With DFT-HSE06, we obtain for the (100) surface of TaVO5 [P4/n] (13.6 Å film) an IP of 8.43 eV. Calculations on a 2D sheet of ZrBrCl [R3m] (2 layers) with HSE06+D3(BJ) (remark: doubtful) yield an E$_{vac}$ − E$_{CBM}$ of 3.27 eV.